an extra La atom in amorphous NbN, relaxed from the largest voids, mean over sites
functional: PBEsol on r2SCAN geometries
remark: not checked against measurements; a learned potential made the glass; an estimate, as the glass settled further at some sites
solution energy with respect to elemental bulk La: -0.62 eV

a-InGaZnO (In:Ga:Zn = 3:1:2), O atom (bonded to 2 In and 2 Zn; to 2 In and 1 Zn without the defect; 2.86 Å from the defect) at an O vacancy holding one H (charge -1; as H on metal; the missing O was bonded to 1 In, 1 Ga and 2 Zn; nearest metals Ga at 2.0 Å, Zn at 2.1 Å, Zn at 2.1 Å, In at 2.5 Å and Ga at 3.3 Å)
functional: LAK on r2SCAN geometries
remark: such values missed their lab check; a learned potential made the glass; it may ionize in a larger cell; metals trap two of the electrons, and in HSE06 such forms are almost never as stable as charge +1
nuclear quadrupole coupling constant C_Q of ¹⁷O: 2.18 MHz

SiH₂Cl₂(ads) → SiH₂Cl(ads) + Cl(ads) on NbSi₂(101̄2) (Si termination, Si precoverage 13.7 nm⁻²), surface cell area 1.53 nm²
functional: rev-vdW-DF2
remark: this method missed its lab check on clean surfaces' barriers; the layer has a lower arrangement that the search missed
activation energy from the adsorbed reactant: 0.62 eV
E_TS relative to the gas-phase reactant: 0.18 eV

adsorbed H atom on the Al-terminated Al₃Ti(110) surface precovered with 8.6 I atoms/nm², surface cell area 1.4 nm²
functional: rev-vdW-DF2
remark: the surface itself rearranges; the layer rearranges into a lower form than its reference; an adsorbed state may be short-lived; the search may have missed a lower arrangement of the layer; may include a further rebuilding of the surface
closest H(ads)–Ti(surf) contact: 1.82 angstrom
closest H(ads)–Al(surf) contact: 1.84 angstrom